PBEsol run on MgZnGeS4 in I-4, No. 82 finished: compression modulus = 40 GPa
PBEsol run on CdZnS2 in P63mc (remark: without LO-TO splitting) finished: maximum zone-center phonon frequency (no LO-TO splitting) = 339 cm⁻¹
HSE06 run on CdZnSeTe in P3m1, No. 156 finished: calculated energy band gap = 1.09 eV
r2SCAN run on B2 RuGa in Pm-3m, No. 221 finished: compression modulus = 228 GPa
PET-OMAD-S (machine-learned potential) run on Nb2MoAu in P4/mmm, No. 123 finished: volume = 16.8 Å3/atom
HSE06 run on KRbCdZn2Se4 in Cm, No. 8, keeping the KRbMgZn2Se4 lattice finished: calculated energy band gap = 2.34 eV
HSE06 run on In2Ga2AsSb3 in Pmm2, No. 25 finished: calculated min. direct gap = 0.196 eV
PBEsol run on AgAlSiO4 in I-4, No. 82 finished: GH = 32.36 GPa, Young's modulus E in the Hill approximation = 85.55 GPa, second-order elastic constant C11 = 122.5 GPa, second-order elastic constant C12 = 57.63 GPa, second-order elastic constant C13 = 64.46 GPa
mBEEF run on AlIn2Se2S2 in C2/m, No. 12 finished: volume = 22.4 Å3/atom
r2SCAN run on MgCd2SSe2 in P3m1 finished: formation energy from the elements = -0.94 eV/atom
HSE06 run on Rb2CdCl2Br2 in I4/mmm, No. 139 finished: calculated min. direct gap = 4.245 eV, GH = 7.76 GPa, Young's modulus E in the Hill approximation = 20.34 GPa, second-order elastic constant C11 = 35.03 GPa, second-order elastic constant C12 = 8.80 GPa, second-order elastic constant C13 = 10.66 GPa
HSE06 run on TaO2 in P42/mnm, No. 136, keeping the VO2 lattice finished: wavenumber of the lowest-lying optical phonon at the Brillouin zone centre (negative if imaginary) = -260.1 cm⁻¹